DFT results

cubic GeLiY2 (Fm-3m) was studied in DFT-r2SCAN, where its cell volume per atom equals 22.4 Å^3/atom.